{"compound": "Cu₅SeS₂", "space_group": "I4/mmm, tetragonal", "method": "r2SCAN+rVV10", "DOS(EF) [per eV per atom]": 0.48}
{"compound": "Pd3Bi2As", "space_group": "Cmc21", "method": "r2SCAN", "DOS(EF) [per eV per atom]": 0.40}
{"compound": "Sc₅Nb", "space_group": "Cmmm, orthorhombic", "method": "r2SCAN", "DOS(EF) [per eV per atom]": 1.09}
{"compound": "Ca₃Ag₂AuIn₃", "space_group": "P6̄2m, hexagonal", "method": "r2SCAN", "DOS(EF) [per eV per atom]": 0.55}